Formula, Space group, Theory, Calculated Eg [eV]
MgBeF4, I41/amd, HSE06, 10.3